Computed values

At the HSE06@PBE level, the ordered Sn₀.₅Si₀.₅O₂ (110) surface (No. 20) (film thickness 10.2 Å) shows a calculated energy band gap of 4.24 eV. According to WC, In2S3 (R-3c) has a calculated energy band gap of 0.26 eV. In the lab, In2S3 (β, I41/amd) shows a band gap of 2.1 eV (indirect).